First-principles data

We ran r2SCAN on 850 °C-grown cubic GaN (anion share 0.88) Mg-doped to 10^16 cm⁻³ and found that its Fermi energy at 300 K is 0.239 eV and its acceptor ionization energy EA is 0.127 eV.